Calculated properties

A sheet of MoReS4 (+0.5% uniaxial strain along a shortest lattice vector) was studied in LDA, where its work function φ equals 4.72 eV.

Within PBE0@PBE, ordered Rb₀.₅Na₀.₅O₄I in No. 160 is found to have a theoretical bandgap of 5.21 eV.

AlBe₂N₂Cl in No. 187 was studied in SevenNet-l3i5+D3(BJ) (machine-learned potential), where its average volume per atom equals 9.0 Å3/atom.

HfSnS4 in Cmmm (at 1 GPa) was studied in PBE, where its near-Fermi-level density of states (DOS, window half-width ≈ 0.2 eV) equals 0.071 states/eV per atom.

TaSbO₅ in No. 65 (external pressure of 10 GPa) was studied in PBE, where its average volume per atom equals 17.6 Å3/atom.

Within PW91, ZrWMo in Imma (+1% biaxial strain in the (001) plane) is found to have a near-Fermi-level density of states (DOS, window half-width ≈ 0.2 eV) of 0.520 states/eV per atom, an E_strain of 2.898 meV per atom and a mean biaxial stress (tension positive) of 2.506 GPa.

Co3Pd in Imm2 was studied in PBEsol, where its magnetic moment equals 1.36 μB per atom.

Within HSEsol, CuPt-type In₀.₅Ga₀.₅P is found to have a theoretical min. direct gap of 1.497 eV. Measurements on it find a band gap of 1.85 eV (CuPt-ordered, 298 K, ordered alloy, smallest gap observed).

ordered AlSe₀.₇₅S₀.₂₅ in No. 156 was studied in HSE06, where its theoretical min. direct gap equals 3.175 eV.

Within PBE, CrCoNi2B4 in Pm is found to have a density ρ of 6.960 g/cc, an average nearest-neighbor distance of 1.964 angstrom, an a of 4.030 angstrom, a length of lattice vector b of 2.994 angstrom, a length of lattice vector c of 5.370 angstrom and a conventional unit cell angle β of 90.91 °.

Within PET-OMat-S (machine-learned potential), Hg₆TiMg in No. 187 is found to have a ΔEf of 0.04 eV atom⁻¹.

Hf3ZrS5Se3 in Pm (+3% uniaxial strain along [100]) was studied in LDA (remark: doubtful: the gap is so narrow that the bands may be inverted), where its electron band mass equals 0.41 mₑ.